Computed values

the aqueous cleavage of the Si-C bond of Si(OH)3-CH2SiH3 (a cluster model of SiC or SiCO) by HF (no further explicit waters, etchant at 1 mol/L, an alternative to the lowest path found, direct path with no adduct) was studied in PBE0-D3(BJ)/SMD//B3LYP-D4 (remark: this method missed its lab check), where its overall free-energy barrier ΔG‡ (25 °C, largest climb from the reactants or any earlier minimum) equals 157.2 kJ/mol.
Within rev-vdW-DF2//r²SCAN+rVV10, SiCl4 on clean Ge(100)-p(2×2) with buckled dimers (coverage 0.78 per nm², reacted: split into SiCl3 (on Ge) and Cl (on Ge), 1 Si-Cl bond opened) (remark: the same calculation in r2SCAN+rVV10 missed its lab check; other products may be lower) is found to have a reactive adsorption energy from the gas (negative if exothermic) of -1.49 eV.
Within RPBE//rev-vdW-DF2, the β-Mo2N(001) surface reaction Mo(NH)I3(ad) + H(ad) → Mo(NH)I2(ad) + HI(ad) (Mo/N termination) (remark: the program warned about an electronic state; close to its periodic image, so may depend on the cell's size; only an estimate, as no saddle converged) is found to have an Ea relative to separately adsorbed reactants of 2.42 eV.
The reaction Si (second layer) + Ge (top layer) → Si (top layer) + Ge (second layer) (direct exchange between the top two layers; the two bonded atoms swap places directly, with no adatom or vacancy to help) on Cl-covered Ge(001)-2×1 (2.56 nm² cell) was studied in r²SCAN+rVV10 (remark: not checked against measurements), where its reaction energy equals -0.38 eV.
Within optB88-vdW//r²SCAN+rVV10, (1,3-cyclohexadiene)(p-cymene)ruthenium adsorbed on a full inhibitor layer of aniline (bound by aniline → C6H6N* + ½ H2; 1.9 per nm²) on clean (0001) surface of ruthenium (in-plane cell area 1.57 nm²) (remark: not checked against measurements) is found to have an E_ads of the molecule (negative = bound) of -1.31 eV.
Within r²SCAN with half a core hole, an O atom (neighbours In at 2.06 Å (which has 6 O), In at 2.11 Å (6 O), In at 2.17 Å (5 O)) in In2O3 with an amorphous structure (pristine, quenched model 3, 1 eV broadening, energies calibrated against the measured ZnO peak) (remark: such values missed their lab check; a learned potential made the glass) is found to have an oxygen K-edge XAS onset (0.25 Mb cross-section threshold) of 530.85 eV, a spectral centroid Ec of the oxygen K-edge absorption in the range 528 to 548 eV of 538.37 eV, an E_peak (O K-edge XAS, peak 1 of 3) of 533.2 eV, an E_peak (O K-edge XAS, 2nd of 3 peaks) of 537.5 eV and a photon energy at the 3rd of 3 O K-edge absorption maxima of 540.2 eV.
Within PBE0-D3(BJ)//ωB97X-D3(BJ), the metathesis reaction SiCl(CH3)3 + BH3 → SiHCl(CH3)2 + BH2CH3 in the gas phase (remark: not checked against measurements) is found to have an activation enthalpy ΔH‡ at 298 K for the singlet pathway from isolated reactants of 29.5 kJ/mol.
Within PBE0-D3(BJ)//ωB97X-D3(BJ), gaseous As(SiH3) (name: (silyl)arsenic) (remark: the singlet is spin-contaminated, so the true gap is probably about twice this) is found to have a singlet–triplet electronic energy gap (ES − ET) of 0.33 eV.